DFT results

Compound  System  Method  Remark  Result
bare NiAl(110)  Cl atom (bonded to Ni and 2 Al of the surface) of reacted SiH3Cl (split into SiH3 (on Ni) and Cl (on Al and Ni)), coverage 1.08 per nm²  r2SCAN on r2SCAN+rVV10 geometries  other products may be lower  ground-state QTAIM charge of Cl -0.78 e; Cl Bader charge (core-hole state, incl. hole charge) -0.16 e; number of electrons gained by the adsorbate on core-hole formation from Bader analysis, which overestimates the charge transfer 0.42
bare Ru(0001)  bis(ethylcyclopentadienyl)ruthenium adsorbed on a full inhibitor layer of acetylacetone (enol) (bound by Hacac → C5H7O2* + ½ H2; 2.5 per nm²), 1.57 nm² cell  r2SCAN+rVV10  not checked against measurements  adsorption energy of the intact molecule, negative when bound -0.95 eV
amorphous InGaZnO4 of low density (5.53 g/cm³)  O atom (bonded to 1 In, 1 Ga and 2 Zn; 3.21 Å from the defect) at an O vacancy holding two H (charge +2; as one H on metal and a hydroxyl; the missing O was bonded to 3 In and 1 Ga; nearest metals Ga at 1.9 Å, In at 2.3 Å, In at 2.4 Å, In at 2.6 Å and In at 3.5 Å)  HSE06 on r2SCAN geometries  such values missed their lab check; a learned potential made the glass; includes a lasting rearrangement of the glass  ¹⁷O quadrupole coupling constant (C_Q) 1.73 MHz
OH-terminated amorphous Al2O3 (7.2 OH nm⁻²)  Cl atom (bonded to Hf; accepting an H bond from O; Cl-Hf 2.47 Å; one of 2 alike) of intact adsorbed HfCl4, θ = 0.90 nm⁻²  PBEsol ΔSCF on r2SCAN+rVV10 geometries  its lab check passed, but had no case like this; one small patch, and a learned potential made the glass; the surface is metastable, as it has a lower form; a bond of the surface opens  Cl 2p3/2 BE (vs. E_vac of the adsorbate-free surface, one-point calibration to experiment) 202.96 eV
pseudomorphic Os film on Pt(110)  3-ML overlayer  r2SCAN+rVV10  the program warned about an electronic state; the slab's magnetism may be an artefact  surface work function 4.65 eV; shortest bond from the contact layer to a substrate Pt atom 2.72 Å; mean Bader charge per first-layer atom 0.27 e; top-layer spin magnetic moment per atom (Hirshfeld, absolute value) 0.02 μ_B; top-layer εd relative to EF -1.77 eV
the gas-phase dissociative electron attachment e⁻ + FeCl(CO)3 → Fe(CO)3⁻ + Cl  -  B2GP-PLYP-D3(BJ)//ωB97X-D3(BJ)  not checked against measurements; a ground state's spin is unsure; spin-contaminated  thermodynamic threshold (T = 0 K) 2.07 eV
a free-standing (001) film of 6 cation layers cut from polar orthorhombic (Pca21) ZrO2  polar axis c, with 1 × (F⁻ added on the positive face and O replaced by F on the negative face) per 27 Å² cell  r2SCAN+rVV10  not checked against measurements  effective CN in cation plane 1, counted from the surface toward which the polarization points 5.4; effective CN in cation plane 2, counted from the surface toward which the polarization points 6.9; effective CN in cation plane 3, counted from the surface toward which the polarization points 6.8; effective CN in cation plane 4, counted from the surface toward which the polarization points 6.8; effective CN in cation plane 5, counted from the surface toward which the polarization points 6.6; effective CN in cation plane 6, counted from the surface toward which the polarization points 5.7
amorphous mixed oxide of indium, gallium and zinc in the atomic proportions 1:2:1  O atom (bonded to 2 In, 1 Ga and 1 Zn; 3.07 Å from the defect) at an O vacancy (charge +2; the missing O was bonded to 1 Ga and 3 Zn; nearest metals Zn at 2.2 Å, Zn at 2.4 Å, Ga at 2.7 Å, Zn at 2.9 Å and In at 3.5 Å)  DFT-r2SCAN  such values missed their lab check; a learned potential made the glass  ¹⁷O quadrupole coupling constant (C_Q) 1.59 MHz; EFG asymmetry parameter η 0.67
hydroxylated m-HfO2(-111) slab with 2.3 singly coordinated and 2.3 bridge-bonded OH groups per nm² of surface  N atom (in C9H24HfN3; bonded to 2 C and Hf, and to Hf of the surface; one of 2 alike) of the adsorbed product of the step O-H* + Hf(NEtMe)4 → O-Hf(NEtMe)3* + HNEtMe, θ = 0.76 nm⁻²  PBEsol ΔSCF on r2SCAN+rVV10 geometries  not checked against measurements; the product may have lower forms  ΔBE(N 1s) relative to N bonded to 2 C and 1 Hf in Hf(NEtMe)4(g) 0.18 eV
the aqueous cleavage of the Zn-O bond of Zn(OH)(H2O)2-OGa(OH)2(H2O) (a cluster model of an oxide of In, Ga, Zn or Sn, such as IGZO or ITO) by HF2⁻  3 further explicit waters, etchant at 1 mol/L, a path on which the metal first binds the new group  PBE0-D3(BJ)/SMD//B3LYP-D4  this method missed its lab check; the metal has fewer neighbors than in many solids, so may react far more easily than its film; the metal may hold too few waters; ωB97M-V's barriers on metals are below measured ones; forms with a further bridge, which can be much lower, were left out  maximum Gibbs energy rise from the reactants or any minimum to a later transition state at 25 °C 20.9 kJ mol⁻¹; log10 of the Eyring rate constant per bond (s⁻¹) at 25 °C and 1 M etchant 9.1
gas-phase ion-pair formation e⁻ + Ge(OEt) → Ge⁻ + OEt⁺ (rearranged) + e⁻  -  B2GP-PLYP-D3(BJ)//ωB97X-D3(BJ)  not checked against measurements  thermodynamic threshold (T = 0 K) 8.88 eV
amorphous mixed oxide of indium, gallium and zinc in the atomic proportions 1:3:6  Zn atom (bonded to 4 O; 3.67 Å from the defect) at interstitial H (charge -1; as a hydroxyl; nearest metals Zn at 2.4 Å, Ga at 2.4 Å, Zn at 2.6 Å, Ga at 2.9 Å and Zn at 3.2 Å)  HSE06 on r2SCAN geometries  such values missed their lab check; a learned potential made the glass; it may ionize in a larger cell; metals trap two of the electrons, and in HSE06 such forms are almost never as stable as charge +1  nuclear quadrupole coupling constant C_Q of ⁶⁷Zn 35.0 MHz
the gas-phase dissociation BH2(OH) → BH2 + OH  -  PBE0-D3(BJ)//ωB97X-D3(BJ)  not checked against measurements  bond dissociation energy at 0 K 6.34 eV
amorphous SiO2 surface with an OH density of 4.1 nm⁻²  reaction MoOF4 → MoOF3* + F* at a full inhibitor layer of bis(dimethylamino)dimethylsilane (bound by SiMe2(NMe2)2 + H* → SiC4H12N* + C2H7N; 2.1 per nm²), less one molecule per cell,, 1.45 nm² surface unit cell, gas-phase pressure of 10 Pa  transition-state theory on HSE06-D3(BJ)//r2SCAN+rVV10  not checked against measurements; one patch of a glass that a learned potential made; the product can fall back, so it assumes a further step that takes 1 s; the reference layer relaxed to a lower form; the slab has a lower form; with estimated vibrations  log10 of the site-normalised net rate (s⁻¹) at 250 °C, parallel reactions not considered -10.7; log10 of the site-normalised net rate (s⁻¹) at 400 °C, parallel reactions not considered -8.5; log10 of the site-normalised net rate (s⁻¹) at 550 °C, parallel reactions not considered -8.2
aluminum substituted for silicon at the (110) twin boundary in MnP-structured NiSi  solute coverage 1.47 atoms/nm²  LAK + Landauer transport  the same calculation in r2SCAN missed its lab check on pure metals' clean boundaries; may not be converged  increase in resistance-area product over the clean boundary 0.020 fΩ m²; Sharvin-corrected specific resistance 1.20 fΩ m²; 1 − T̄ (T̄ = mean electron transmission probability) 41.9 %; Landauer conductance divided by cross-sectional area 0.3481 ×10¹⁵ S/m²
H–N bond cleavage (NH* → H* + N*) on the Si termination of hexagonal MoSi2(10-11)  -  rev-vdW-DF2  -  N–H distance in the transition state, breaking bond 1.56 Å; absolute value of the transition-state imaginary frequency, frozen slab 1352 1/cm; transition-state net Bader charge of the adsorbate -1.77 e; ΔE_ZPE‡ for the forward reaction -0.18 eV